Computed values

[PET-MAD-S 1.6 (machine-learned potential)] SbGa2NAs2 in Imm2 (remark: doubtful: it relaxed to a cell whose proportions differ from the given one's by over 8%; without LO-TO splitting): highest-frequency Γ mode without LO–TO splitting = 381 cm⁻¹
[r²SCAN+rVV10] GeNb3C3Sn in Pmm2 (remark: without LO-TO splitting): highest-frequency Γ mode without LO–TO splitting = 667 cm⁻¹